{"formula": "HfLi2Au2Hg", "sg": "Cm", "xc": "GGA-PBEsol", "volumetric mass density [g cm⁻³]": 12.57, "mean distance to the closest neighbouring atom [Å]": 2.727, "lattice parameter along the a axis [Å]": 9.505, "cell length b [Å]": 3.316, "c [Å]": 6.984, "interaxial angle β in the conventional cell [°]": 109.1}
{"formula": "Ti3TaCu2", "sg": "P4/mmm", "xc": "GGA-PBEsol", "volumetric mass density [g cm⁻³]": 8.357, "mean distance to the closest neighbouring atom [Å]": 2.693, "mean separation ⟨d⟩ between tantalum and its 8 closest neighbors [Å]": 2.855}
{"formula": "Sc₂Co₃Al", "sg": "No. 166", "xc": "GGA-PBEsol", "volumetric mass density [g cm⁻³]": 5.935, "mean distance to the closest neighbouring atom [Å]": 2.516, "lattice parameter along the a axis [Å]": 4.997, "c [Å]": 11.40, "mean separation ⟨d⟩ between cobalt and its 12 closest neighbors [Å]": 2.652}
{"formula": "ordered RbAl₀.₇₅In₀.₂₅BiH", "sg": "No. 156", "xc": "HSE", "volumetric mass density [g cm⁻³]": 4.913, "mean distance to the closest neighbouring atom [Å]": 2.244, "lattice parameter along the a axis [Å]": 9.135, "c [Å]": 6.444, "average In nearest-neighbor distance [Å]": 1.836, "average Al nearest-neighbor distance [Å]": 1.652}
{"formula": "ordered Ca₂Al₀.₅Ga₁.₅O₅", "sg": "No. 5", "xc": "r²SCAN", "volumetric mass density [g cm⁻³]": 4.316, "mean distance to the closest neighbouring atom [Å]": 1.965, "lattice parameter along the a axis [Å]": 15.67, "cell length b [Å]": 5.304, "c [Å]": 5.495, "interaxial angle β in the conventional cell [°]": 110.3}
{"formula": "Pd₃NiSi₂Ge₂", "sg": "No. 6", "xc": "r²SCAN", "volumetric mass density [g cm⁻³]": 8.138, "mean distance to the closest neighbouring atom [Å]": 2.407, "lattice parameter along the a axis [Å]": 5.565, "cell length b [Å]": 3.485, "c [Å]": 6.097, "interaxial angle β in the conventional cell [°]": 90.25}
{"formula": "ordered Ba₂Al₀.₅In₀.₅SnAs", "sg": "No. 6", "xc": "r²SCAN", "volumetric mass density [g cm⁻³]": 4.789, "mean distance to the closest neighbouring atom [Å]": 2.833, "lattice parameter along the a axis [Å]": 8.150, "cell length b [Å]": 4.705, "c [Å]": 10.20, "interaxial angle β in the conventional cell [°]": 107.1}
{"formula": "Ca₂Fe₂P₂CN", "sg": "No. 74", "xc": "r²SCAN", "volumetric mass density [g cm⁻³]": 4.144, "mean distance to the closest neighbouring atom [Å]": 2.013, "lattice parameter along the a axis [Å]": 5.111, "cell length b [Å]": 5.112, "c [Å]": 17.17, "average N nearest-neighbor distance [Å]": 1.630}
{"formula": "Mg₂La₃Cd", "sg": "No. 38", "xc": "r²SCAN", "volumetric mass density [g cm⁻³]": 5.420, "mean distance to the closest neighbouring atom [Å]": 3.265, "lattice parameter along the a axis [Å]": 5.028, "cell length b [Å]": 5.049, "c [Å]": 13.94, "mean separation ⟨d⟩ between lanthanum and its 14 closest neighbors [Å]": 3.676}
{"formula": "Sr5Nb2V2O15", "sg": "P3m1", "xc": "HSE", "volumetric mass density [g cm⁻³]": 5.350, "mean distance to the closest neighbouring atom [Å]": 1.996, "lattice parameter along the a axis [Å]": 5.535, "c [Å]": 11.30, "mean separation ⟨d⟩ between niobium and its 3 closest neighbors [Å]": 1.866, "mean separation ⟨d⟩ between vanadium and its 3 closest neighbors [Å]": 1.746}
{"formula": "Pb₆Se₅S", "sg": "No. 189", "xc": "r²SCAN", "volumetric mass density [g cm⁻³]": 7.864, "mean distance to the closest neighbouring atom [Å]": 3.063, "lattice parameter along the a axis [Å]": 7.359, "c [Å]": 7.520, "mean separation ⟨d⟩ between sulfur and its 6 closest neighbors [Å]": 3.039, "mean separation ⟨d⟩ between selenium and its 6 closest neighbors [Å]": 3.102}
{"formula": "ordered Zn₀.₅Cd₂.₅BeS₂Te₂", "sg": "No. 8", "xc": "HSE", "volumetric mass density [g cm⁻³]": 5.087, "mean distance to the closest neighbouring atom [Å]": 2.387, "lattice parameter along the a axis [Å]": 14.47, "cell length b [Å]": 8.406, "c [Å]": 8.359, "interaxial angle β in the conventional cell [°]": 124.4}
{"formula": "Ca4Zn4As3PH4", "sg": "Cm", "xc": "r²SCAN", "volumetric mass density [g cm⁻³]": 4.027, "mean distance to the closest neighbouring atom [Å]": 2.065, "lattice parameter along the a axis [Å]": 20.65, "cell length b [Å]": 4.090, "c [Å]": 7.084, "interaxial angle β in the conventional cell [°]": 110.1}
{"formula": "TiP₄", "sg": "No. 15", "xc": "r²SCAN", "volumetric mass density [g cm⁻³]": 3.318, "mean distance to the closest neighbouring atom [Å]": 2.260, "lattice parameter along the a axis [Å]": 5.373, "cell length b [Å]": 11.33, "c [Å]": 6.091, "interaxial angle β in the conventional cell [°]": 111.9}
{"formula": "TaMo₂MnRu₂", "sg": "No. 139", "xc": "r²SCAN", "volumetric mass density [g cm⁻³]": 11.98, "mean distance to the closest neighbouring atom [Å]": 2.621, "lattice parameter along the a axis [Å]": 4.162, "c [Å]": 20.17, "mean separation ⟨d⟩ between tantalum and its 14 closest neighbors [Å]": 2.803, "mean separation ⟨d⟩ between molybdenum and its 14 closest neighbors [Å]": 2.876}
{"formula": "CSnPb₂", "sg": "No. 31", "xc": "r²SCAN", "volumetric mass density [g cm⁻³]": 8.088, "mean distance to the closest neighbouring atom [Å]": 2.234, "lattice parameter along the a axis [Å]": 3.679, "cell length b [Å]": 7.213, "c [Å]": 8.436, "average Pb nearest-neighbor distance [Å]": 2.317}